DFT results

We ran PBEsol+D3(BJ) on ordered Mg₀.₅Zn₀.₅S₀.₂₅Se₀.₇₅ (space group Pmm2, no. 25) and found that its cell volume per atom is 23 Å³ per atom. When CsLi₂F₃ (space group I4/mmm, no. 139) is calculated with AFQMC, the atomization energy per atom is 4.170 eV/atom.